adsorbate-free Ru(0001), N atom (in C5H16NSi2; bonded to H and 2 Si, and to Ru of the surface) of reacted SiMe3(NHSiMe3) (split into C5H16NSi2 (on Ru) and CH3 (on Ru)), 0.99 nm⁻² coverage
functional: PBEsol ΔSCF on r2SCAN+rVV10 geometries
remark: its lab check passed, but had no case like this; other products may be lower
E_B(N 1s) (E_F = 0, calibrated to one experimental line): 398.03 eV